First-principles data

| Crystal | Space group | System | Theory | Result |
|---|---|---|---|---|
| yavapaiite-type BaMoP2O8 | - | - | DFT-PBE | net magnetic moment μ 0.2 Bohr magnetons per atom |
| In3PAsSb | P3m1, no. 156 | (11-20) face, 4.4 Å thick film | DFT-PBE | mean distance to the closest neighbouring atom 2.616 angstrom; film thickness (nucleus to nucleus) 3.228 angstrom; shortest nearest-neighbor distance 2.519 angstrom |